(101) surface of α-cristobalite SiO2 with 4.9 Q³ silanols/nm², band of the Si-O stretch of OH bonded to Si (mixed with the motion of the slab's own bonds; bend of OH bonded to Si; the higher in wavenumber of 2 such; 6 modes per cell) at the reacting site after the step Hf-O-H* + ZrCl4 → Hf-O-ZrCl3* + HCl (earlier: HfCl4 binds at O-H and loses Cl as HCl, then H2O replaces the grafted group's Cl with OH, releasing HCl (three times)), lateral cell size 1.6 nm² by rev-vdW-DF2 (remark: not checked against measurements; the product may have lower forms) → per-cell infrared absorption intensity for light polarized normal to the surface 67 km/mol